At the r2SCAN level, a neutral In vacancy (site 1 of 4) in In4AlP4Sb in Cm (30-atom cell) shows an average outward displacement of the defect's nearest neighbors of -0.138 Å and a maximum host-atom displacement of 0.234 Å. At the PBEsol level, a neutral vacant cobalt site (next to 8 Co and 4 Ni) in Co₅Ni₄ in I4/mmm, No. 139 (27-atom host supercell) shows an average outward displacement of the defect's nearest neighbors of -0.004 Å and a maximum host-atom displacement of 0.025 Å. At the r2SCAN level, a neutral tantalum antisite on the silicon site in TaSiC₂ in R3m, No. 160 (28-atom host supercell) shows an average outward displacement of the defect's nearest neighbors of 0.143 Å and a maximum host-atom displacement of 0.182 Å. At the r2SCAN level, a neutral vacant zirconium site in ZrPdSi in Pnma, No. 62 (24-atom host supercell) shows an average outward displacement of the defect's nearest neighbors of -0.026 Å and a maximum host-atom displacement of 0.097 Å. At the r2SCAN level, a neutral Mn vacancy (site 2 of 4) in Nb3Mn8Ir in P3m1 (36-atom cell) (remark: doubtful) shows an average outward displacement of the defect's nearest neighbors of -0.111 Å and a maximum host-atom displacement of 0.118 Å. According to r2SCAN, a neutral In-on-Al antisite (site 1 of 2) in InAlN2 in R3m (32-atom cell) has an average outward displacement of the defect's nearest neighbors of 0.178 Å and a maximum host-atom displacement of 0.187 Å. At the rVV10 level, a neutral S vacancy (2-fold site) in Sb2S2Se in C2/m (30-atom cell) shows an average outward displacement of the defect's nearest neighbors of -0.048 Å and a maximum host-atom displacement of 0.195 Å. According to r2SCAN+D3(BJ), a neutral vacant sulfur site (site 1 of 2) in Hf₃S₅Te in P31m, No. 157 (27-atom host supercell) has an average outward displacement of the defect's nearest neighbors of 0.319 Å and a maximum host-atom displacement of 0.325 Å. At the r2SCAN level, a neutral vacant selenium site in Pb₄S₂SeTe in P1̄, No. 2 (32-atom host supercell) shows an average outward displacement of the defect's nearest neighbors of -0.106 Å and a maximum host-atom displacement of 0.410 Å. At the r2SCAN level, a neutral vacant bismuth site in CuSnBiSe₃ in P2₁/m, No. 11 (24-atom host supercell) shows an average outward displacement of the defect's nearest neighbors of 0.145 Å and a maximum host-atom displacement of 1.250 Å. At the r2SCAN level, a neutral vacant indium site in InGaF₆ in P3̄1c, No. 163 (48-atom host supercell) shows an average outward displacement of the defect's nearest neighbors of -0.192 Å and a maximum host-atom displacement of 0.413 Å. At the r2SCAN+D3(BJ) level, a neutral vacant selenium site (site 1 of 4) in Sb₆S₂Se₄Te₃ in P1, No. 1 (30-atom host supercell) shows an average outward displacement of the defect's nearest neighbors of -0.201 Å and a maximum host-atom displacement of 0.647 Å. At the r2SCAN level, a neutral vacant potassium site (6-fold site) in K₄MnBr₆ in R3̄c, No. 167 (44-atom host supercell) shows an average outward displacement of the defect's nearest neighbors of 0.006 Å and a maximum host-atom displacement of 0.120 Å. At the r2SCAN level, a neutral Pd-on-Sc antisite (12-fold site) in Sc5Pd2Au in I4/mcm (32-atom cell) shows an average outward displacement of the defect's nearest neighbors of -0.070 Å and a maximum host-atom displacement of 0.377 Å. According to r2SCAN, a neutral lanthanum antisite on the palladium site in LaPd₂O₄ in I4₁/a, No. 88 (28-atom host supercell) has an average outward displacement of the defect's nearest neighbors of 0.302 Å and a maximum host-atom displacement of 0.348 Å. At the PBEsol level, a neutral silver antisite on the aluminum site in AgAlSnTe₄ in I4̄, No. 82 (35-atom host supercell) shows an average outward displacement of the defect's nearest neighbors of 0.096 Å and a maximum host-atom displacement of 0.120 Å. According to r2SCAN, a neutral vacant copper site (next to 4 Cu, 1 Ge and 7 Zn) in Cu₆Zn₅Ge in P2/m, No. 10 (24-atom host supercell) has an average outward displacement of the defect's nearest neighbors of -0.030 Å and a maximum host-atom displacement of 0.172 Å. According to r2SCAN, a neutral Sb-on-Ag antisite in AgIn3Sb2Te2 in P-4m2 (32-atom cell) has an average outward displacement of the defect's nearest neighbors of 0.190 Å and a maximum host-atom displacement of 0.416 Å. At the r2SCAN level, a neutral manganese antisite on the boron site (next to 2 B, 2 Co, 4 Fe and 2 Mn) in MnFe₆CoB₄ in Cmm2, No. 35 (36-atom host supercell) (remark: doubtful) shows an average outward displacement of the defect's nearest neighbors of 0.094 Å and a maximum host-atom displacement of 0.135 Å. At the r2SCAN level, a neutral vacant tungsten site (next to 4 Mo and 4 W) in W₄Mo₃ in C2/m, No. 12 (28-atom host supercell) shows an average outward displacement of the defect's nearest neighbors of -0.021 Å and a maximum host-atom displacement of 0.031 Å. According to PBEsol, a neutral nickel antisite on the magnesium site in MgNi₉Sb₂ in P4/mmm, No. 123 (48-atom host supercell) has an average outward displacement of the defect's nearest neighbors of -0.066 Å and a maximum host-atom displacement of 0.072 Å. According to r2SCAN, a neutral vacant arsenic site (site 4 of 4) in Ga₆NAs₄Sb in Cm, No. 8 (36-atom host supercell) has an average outward displacement of the defect's nearest neighbors of -0.186 Å and a maximum host-atom displacement of 0.570 Å. According to r2SCAN, a neutral vacant tellurium site in FePTe in P2₁/c, No. 14 (36-atom host supercell) has an average outward displacement of the defect's nearest neighbors of 0.124 Å and a maximum host-atom displacement of 0.254 Å. At the r2SCAN level, a neutral vacant selenium site in Rb₃TaS₂Se₂ in Fmm2, No. 42 (32-atom host supercell) shows an average outward displacement of the defect's nearest neighbors of 0.257 Å and a maximum host-atom displacement of 0.368 Å.